Simulation summary

1. CHNH* dissociation into CH* and NH* on Mo(111): harmonic transition-state theory on optB88-vdW//rev-vdW-DF2 (remark: the same calculation in rev-vdW-DF2 missed its lab check on barriers) decadic logarithm of the forward rate coefficient in s⁻¹ at 200 °C 9.2, decadic logarithm of the forward rate coefficient in s⁻¹ at 300 °C 9.8, decadic logarithm of the forward rate coefficient in s⁻¹ at 400 °C 10.3, lg(k_rev/s⁻¹) at 300 °C, site-normalised, unit coverages 1.7
2. gas-phase dissociative ionization e⁻ + HfCpH2 → HfCpH + H⁺ + 2 e⁻: r2SCAN-D4//ωB97X-D3(BJ) (remark: not checked against measurements; a ground state's spin is unsure; a structure keeps a stray imaginary mode) Eth (thermochemical, 0 K) 16.75 eV